## ZnPt5Co4 in #123
MACE-MPA-0 (machine-learned potential) results
bulk modulus: 228 GPa

## NiPt2Ti2ZrGe3 in #8
MACE-MPA-0 (machine-learned potential) results
bulk modulus: 153 GPa

## Al2GaPdRh2Hf3 in #38, (010) face, t_film = 18.6 Å
r2SCAN results
work function: 4.22 eV

## Hf3ZrPd2 in P4mm, (110) surface, 4.6 Å film
PBEsol results
density of states within about 0.2 eV of the Fermi level: 1.124 states/eV per atom